Calculated properties

the reactant complex of the gas-phase protolysis TaBr3F2 + HF → TaBr2F3 + HBr (singlet) was studied in ωB97M-V//ωB97X-D3(BJ) (remark: not checked against measurements), where its relative enthalpy at 298 K (vs. separated reactants) equals -30.0 kJ mol⁻¹.

the reactant complex of the gas-phase ligand exchange MoO2(acac)2 + BCl3 → MoO2(acac)Cl + BCl2OC(CH3)(CHC(CH3)(O)) (singlet; acac: acetylacetonate) was studied in ωB97M-V//ωB97X-D3(BJ) (ωB97X-V for some structures) (remark: not checked against measurements), where its relative enthalpy at 298 K (vs. separated reactants) equals -81.0 kJ mol⁻¹.

the reactant complex of the gas-phase protolysis TiCp(OH)2Cl + H2O → TiCp(OH)3 + HCl (singlet) was studied in r²SCAN-D4//ωB97X-D3(BJ) (remark: not checked against measurements), where its relative enthalpy at 298 K (vs. separated reactants) equals -33.9 kJ mol⁻¹.

Within ωB97M-V//ωB97X-D3(BJ), an intermediate of the gas-phase ligand exchange MoH2(EtCp)2 + AlH3 → MoH3(EtCp) + AlH2(EtCp) (singlet, with both the old and the new bonds) (remark: not checked against measurements) is found to have a relative enthalpy at 298 K (vs. separated reactants) of 10.2 kJ mol⁻¹.

the reactant complex of the gas-phase abstraction Cu(Me-amd) + O → Cu(CH3NC(CH2)NCH3) + OH (triplet; Me-amd: N,N'-dimethylacetamidinate) was studied in PW6B95-D3(BJ)//ωB97X-D3(BJ) (remark: not checked against measurements), where its relative enthalpy at 298 K (vs. separated reactants) equals -255.6 kJ mol⁻¹.

the entrance-channel complex of the gas-phase Ta(NH2)3Br2 + NH3 → Ta(NH2)4Br + HBr protolysis (singlet) was studied in r²SCAN-D4//ωB97X-D3(BJ) (remark: not checked against measurements), where its relative enthalpy at 298 K (vs. separated reactants) equals -83.3 kJ mol⁻¹.

the RuCl4···HN(CH3)2 reactant complex on the gas-phase protonolysis pathway to Ru(N(CH3)2)Cl3 + HCl (singlet) was studied in PW6B95-D3(BJ)//ωB97X-D3(BJ) (remark: not checked against measurements; a ground state's spin is unsure; spin-contaminated), where its relative enthalpy at 298 K (vs. separated reactants) equals -118.0 kJ mol⁻¹.

Within r²SCAN-D4//ωB97X-D3(BJ), the RhCl(CO)2···CH3C(O)OH reactant complex on the gas-phase protonolysis pathway to Rh(CH3C(O)O)(CO)2 + HCl (singlet) (remark: not checked against measurements) is found to have a relative enthalpy at 298 K (vs. separated reactants) of -142.7 kJ mol⁻¹.

the product complex of the gas-phase protolysis Ru(MeCp)2 + HCl → Ru(MeCp)Cl + MeCpH (singlet; MeCpH: 1-methylcyclopentadiene) was studied in r²SCAN-D4//ωB97X-D3(BJ) (remark: not checked against measurements), where its relative enthalpy at 298 K (vs. separated reactants) equals 23.7 kJ mol⁻¹.

an intermediate of the gas-phase reaction Ru(EtCp)(dmpd) + Si(NH2)4 → Ru(EtCp)(NH2) + Si(NH2)3(CH(C(CH2)(CH3))2) (singlet, with both the old and the new bonds; second reactant: a molecular model of an amino group; surface modeled: silicon nitride; dmpd: 2,4-dimethylpentadienyl) was studied in r²SCAN-D4//ωB97X-D3(BJ) (remark: not checked against measurements), where its relative enthalpy at 298 K (vs. separated reactants) equals 107.4 kJ mol⁻¹.

the post-reaction complex of the gas-phase protolysis Hf(CH3O)4 + PH3 → Hf(CH3O)3(PH2) + CH3OH (singlet) was studied in ωB97M-V//ωB97X-D3(BJ) (remark: not checked against measurements), where its relative enthalpy at 298 K (vs. separated reactants) equals 55.1 kJ mol⁻¹.

the product complex of the gas-phase protonolysis Sn(N(CH3)2)4 + HI → Sn(N(CH3)2)3I + HN(CH3)2 (singlet) was studied in ωB97M-V//ωB97X-D3(BJ) (remark: not checked against measurements), where its relative enthalpy at 298 K (vs. separated reactants) equals -146.6 kJ mol⁻¹.

the entrance-channel complex of the gas-phase VCl4 + CH3OH → V(CH3O)Cl3 + HCl protolysis (doublet) was studied in r²SCAN-D4//ωB97X-D3(BJ) (remark: not checked against measurements), where its relative enthalpy at 298 K (vs. separated reactants) equals -46.0 kJ mol⁻¹.

Within PBE0-D3(BJ)//ωB97X-D3(BJ), the reactant complex of the gas-phase protolysis PtF6 + CH3CH2OH → Pt(CH3CH2O)F5 + HF (triplet) (remark: not checked against measurements; strong spin-orbit coupling is left out) is found to have a relative enthalpy at 298 K (vs. separated reactants) of -151.8 kJ mol⁻¹.

an intermediate of the gas-phase ligand exchange WO2Cl2 + AlH(CH3)2 → WH(O)2Cl + Al(CH3)2Cl (singlet, with both the old and the new bonds) was studied in r²SCAN-D4//ωB97X-D3(BJ) (remark: not checked against measurements), where its relative enthalpy at 298 K (vs. separated reactants) equals -106.5 kJ mol⁻¹.

an intermediate of the gas-phase ligand exchange Ru(acac)2(CO)2 + Al(CH3)2Cl → Ru(acac)Cl(CO)2 + Al(acac)(CH3)2 (singlet, with both the old and the new bonds; acac: acetylacetonate) was studied in PBE0-D3(BJ)//ωB97X-D3(BJ) (remark: not checked against measurements), where its relative enthalpy at 298 K (vs. separated reactants) equals -89.2 kJ mol⁻¹.

Within r²SCAN-D4//ωB97X-D3(BJ), the reactant complex of the gas-phase oxygen transfer IrCp + N2O → IrOCp + N2 (triplet) (remark: not checked against measurements; strong spin-orbit coupling is left out) is found to have a relative enthalpy at 298 K (vs. separated reactants) of -163.4 kJ mol⁻¹.

Within r²SCAN-D4//ωB97X-D3(BJ), the product complex of the gas-phase protolysis NiCp(NO) + HCl → NiCl(NO) + CpH (singlet) (remark: not checked against measurements; spin-contaminated) is found to have a relative enthalpy at 298 K (vs. separated reactants) of -2.5 kJ mol⁻¹.

the entrance-channel complex of the gas-phase TiH3Br + AlH3 → TiH4 + AlH2Br exchange reaction (singlet) was studied in PW6B95-D3(BJ)//ωB97X-D3(BJ) (remark: not checked against measurements), where its relative enthalpy at 298 K (vs. separated reactants) equals -194.4 kJ mol⁻¹.

Within PW6B95-D3(BJ)//ωB97X-D3(BJ), the reactant complex of the gas-phase ligand exchange Ni(acac)2 + AlI3 → Ni(acac)I + Al(acac)I2 (triplet; acac: acetylacetonate) (remark: not checked against measurements; a ground state's spin is unsure) is found to have a relative enthalpy at 298 K (vs. separated reactants) of -122.4 kJ mol⁻¹.

the gas-phase complex formed between WCl5 and cyclic OSiH2OSiH2OSiH2OSiH2 before they react to yield W(OSiH2OSiH2OSiH2OSiH2Cl)Cl4 (doublet; second reactant: a molecular model of a siloxane ring of four Si; surface modeled: silica) was studied in PW6B95-D3(BJ)//ωB97X-D3(BJ) (remark: not checked against measurements; strong spin-orbit coupling is left out), where its relative enthalpy at 298 K (vs. separated reactants) equals -53.3 kJ mol⁻¹.

the entrance-channel complex of the gas-phase NiClI + HI → NiI2 + HCl protolysis (triplet) was studied in r²SCAN-D4//ωB97X-D3(BJ) (remark: not checked against measurements), where its relative enthalpy at 298 K (vs. separated reactants) equals -42.0 kJ mol⁻¹.

Within r²SCAN-D4//ωB97X-D3(BJ), the reactant complex of the gas-phase oxidative addition Ni(CO)3 + N2H4 → Ni(NH2)2(CO)3 (singlet) (remark: not checked against measurements) is found to have a relative enthalpy at 298 K (vs. separated reactants) of -82.8 kJ mol⁻¹.

Within PBE0-D3(BJ)//ωB97X-D3(BJ), the reactant complex of the gas-phase ligand exchange WH2Cl3 + BH3 → WH3Cl2 + BH2Cl (doublet) (remark: not checked against measurements; a structure keeps a stray imaginary mode; strong spin-orbit coupling is left out) is found to have a relative enthalpy at 298 K (vs. separated reactants) of -130.0 kJ mol⁻¹.

the product complex of the gas-phase abstraction Ni(tmeda)Cl2 + OH → Ni(CH3N(CH2)CH2CH2N(CH3)CH3)Cl2 + H2O (doublet; tmeda: tetramethylethylenediamine) was studied in r²SCAN-D4//ωB97X-D3(BJ) (remark: not checked against measurements; spin-contaminated), where its relative enthalpy at 298 K (vs. separated reactants) equals -204.7 kJ mol⁻¹.

Within PW6B95-D3(BJ)//ωB97X-D3(BJ), the product complex of the gas-phase ligand exchange Sc(N(CH3)2)3 + Si2H6 → ScH(N(CH3)2)2 + CH3N(CH3)SiH2SiH3 (singlet) (remark: not checked against measurements) is found to have a relative enthalpy at 298 K (vs. separated reactants) of -60.1 kJ mol⁻¹.

the reactant complex of the gas-phase oxidative addition MoHCp(CO)2 + H2O → MoH2Cp(OH)(CO)2 (singlet) was studied in ωB97M-V//ωB97X-D3(BJ) (remark: not checked against measurements), where its relative enthalpy at 298 K (vs. separated reactants) equals -82.3 kJ mol⁻¹.

Within ωB97M-V//ωB97X-D3(BJ), the entrance-channel complex of the gas-phase TiH3F + BH3 → TiH4 + BH2F exchange reaction (singlet) (remark: not checked against measurements) is found to have a relative enthalpy at 298 K (vs. separated reactants) of -222.4 kJ mol⁻¹.

the reactant complex of the gas-phase oxidative addition Ru(Me-amd)2(CO) + N2H4 → Ru(Me-amd)2(NH2)2(CO) (singlet; Me-amd: N,N'-dimethylacetamidinate) was studied in PW6B95-D3(BJ)//ωB97X-D3(BJ) (remark: not checked against measurements), where its relative enthalpy at 298 K (vs. separated reactants) equals -108.5 kJ mol⁻¹.

an intermediate of the gas-phase ligand exchange Ni(acac)2 + SiH3N(CH3)2 → Ni(N(CH3)2)(acac) + SiH3OC(CH3)(CHC(CH3)(O)) (triplet, with both the old and the new bonds; acac: acetylacetonate) was studied in r²SCAN-D4//ωB97X-D3(BJ) (remark: not checked against measurements; a ground state's spin is unsure), where its relative enthalpy at 298 K (vs. separated reactants) equals -22.5 kJ mol⁻¹.

the product complex of the gas-phase reaction Ru(C2H5)Cp(CO)2 + Si(OH)3(Si(OH)3) → Ru(Si(OH)3)(C2H5)(CO)2 + Si(OH)3(cyclo[CHCHCHCHCH]) (singlet; second reactant: a molecular model of an oxygen vacancy, which is an Si-Si bond; surface modeled: silica) was studied in PW6B95-D3(BJ)//ωB97X-D3(BJ) (remark: not checked against measurements), where its relative enthalpy at 298 K (vs. separated reactants) equals -18.2 kJ mol⁻¹.

Within PW6B95-D3(BJ)//ωB97X-D3(BJ), the product complex of the gas-phase abstraction NiCl2 + GeH3 → NiCl + GeH3Cl (doublet) (remark: not checked against measurements) is found to have a relative enthalpy at 298 K (vs. separated reactants) of -165.4 kJ mol⁻¹.